Q: What does DFT-PBEsol give for monoclinic Gd2O3?
A: The minimum Gd–neighbor distance d_min is 2.215 angstrom.